Simulation summary

| Formula | Symmetry | Functional | Lowest zone-center optical phonon frequency (negative if imaginary) [cm^-1] |
|---|---|---|---|
| ZnTe | P63mc | Stillinger-Weber (force field) | 39.85 |
| In4AsN3 | P-43m | PET-MAD-S 1.6 (machine-learned potential) | 89.40 |